We ran rev-vdW-DF2//r²SCAN+rVV10 on the reaction Sb (adatom) + Ge (top layer) → Sb (top layer) + Ge (adatom) (an adatom's exchange into the top layer) on 2×1 reconstruction of the clean Ge(001) surface (slab model with a 2.56 nm² lateral cell) (remark: not checked against measurements) and found that its reaction energy (negative = exothermic) is -0.31 eV.

We ran r²SCAN+rVV10//rev-vdW-DF2 on N2* dissociation to 2 N* on Co(0001) (remark: not checked against measurements) and found that its reaction energy for separately adsorbed reactants and products is 0.26 eV.

We ran r²SCAN+rVV10//rev-vdW-DF2 on the reaction MoONCl* → MoON* + Cl* on Mo/N-terminated β-Mo2N(001) (remark: this method puts whole depositions too far uphill) and found that its reaction energy for separately adsorbed reactants and products is 0.35 eV.

When the reaction Si-O + H2O → Si-OH + H-O of one molecule with one Si-O bond in amorphous La2Si2O7 (at one 1.62 Å bond picked for a low product, with the attacked Si bonded to 4 O, and the leaving O to 1 Si and 2 La at angles of 100° and 145° to the bond) is calculated with r²SCAN+rVV10 (remark: this method missed its lab check on reaction energies; a learned potential made the glass; other bonds change too; the search is unsure in glasses with a metal), the net reaction energy E_rxn (reference: molecule in vacuum and empty glass matrix, negative values favorable) is -1.39 eV.

We ran RPBE//rev-vdW-DF2 on the dissociation of adsorbed TiHN into adsorbed TiN and H on N/Ti-terminated TiN(100) (remark: this method puts whole depositions too far uphill) and found that its reaction energy for separately adsorbed reactants and products is 0.99 eV.

When the reaction BC* → B* + C* on Ni/Si-terminated NiSi(111) is calculated with rev-vdW-DF2 (remark: not checked against measurements; the surface itself rearranges), the reaction energy for separately adsorbed reactants and products is 0.13 eV.

We ran r²SCAN+rVV10//rev-vdW-DF2 on the surface reaction C2H5(ads) + O(ads) → CH3CH(ads) + OH(ads) on Ni(111) (remark: not checked against measurements) and found that its reaction energy for separately adsorbed reactants and products is -0.12 eV.

We ran RPBE//rev-vdW-DF2 on CH2C(O)CHC(C)O* → CH2C(O)CHCO* + C* on Ru(10-11) (remark: not checked against measurements) and found that its reaction energy for separately adsorbed reactants and products is -0.88 eV.

When scission of surface-bound Pt(CH3)3 into surface-bound Pt(CH3)2 and CH3 on Pt(111) is calculated with RPBE//rev-vdW-DF2 (remark: this method puts whole depositions too far uphill), the reaction energy for separately adsorbed reactants and products is -0.17 eV.

We ran HSE06-D3(BJ)//r²SCAN+rVV10 with a ωB97M-V cluster correction on the etch step (*O)2Si(CH3)2 + HF(g) + HF(g) → (*O)2SiF(CH3) + CH4(g) + HF(g) (HF replacing CH3, with a second HF as the proton's relay) on amorphous SiO2 with 4.1 Si-CH3 per nm² (at the Si that starts bonded to O at 1.64, O at 1.65, C at 1.84 and C at 1.85 Å, whose 1.85 Å bond breaks, 1.45 nm² cell) (remark: not checked against measurements; may include the release of crowding strain; one patch of a glass that a learned potential made; one site of one small amorphous model) and found that its E(separated products) − E(separated reactants) is -1.59 eV and its reaction energy ΔEr (free reactants to adsorbed products, desorption excluded) is -2.09 eV.

When the reaction AsH3 → AsH2* + H* (opening one of the surface's Si-Si bonds) on Si(100)-(2×1):H with one H per dimer atom (1.18 nm² of surface per supercell) is calculated with r²SCAN+rVV10 (remark: not checked against measurements), the energy change of reaction from isolated reactants to adsorbed products is -0.45 eV.

We ran HSE06-D3(BJ)//r²SCAN+rVV10 on the reaction O-H* + RuO4 → O-RuO3(OH)* on amorphous HfO2 with 6.7 OH per 100 Å² of surface (1.19 nm² of surface per supercell) (remark: not checked against measurements; one patch of a glass that a learned potential made) and found that its energy change of reaction from isolated reactants to adsorbed products is 0.31 eV.

We ran RPBE//rev-vdW-DF2 on the reaction CH3CHCH2* → CH3CCH2* + H* on Mo(110) (remark: not checked against measurements) and found that its reaction energy for separately adsorbed reactants and products is -0.40 eV.

When scission of surface-bound WO(OH)Cl2 into surface-bound WOCl2 and OH on W(110) is calculated with r²SCAN+rVV10//rev-vdW-DF2 (remark: this method puts whole depositions too far uphill), the reaction energy for separately adsorbed reactants and products is -0.24 eV.

When the reaction N-H* + TaCl5 → N-TaCl4* + HCl on a-Si3N4 surface bearing 4.3 NH2 groups and 4.3 NH groups per nm² (1.16 nm² of surface per supercell) is calculated with rev-vdW-DF2//r²SCAN+rVV10 (remark: not checked against measurements; its edge-sharing tetrahedra may be unusually reactive; one patch of a glass that a learned potential made; the adsorbed by-product has given its proton to another atom; the slab has a lower form), the energy change of reaction from isolated reactants to adsorbed products is -1.39 eV and the energy required to desorb the gaseous product is 0.78 eV.

When HCN(a) → CN(a) + H(a) on the Rh(211) facet is calculated with RPBE//rev-vdW-DF2 (remark: not checked against measurements), the reaction energy for separately adsorbed reactants and products is -0.38 eV.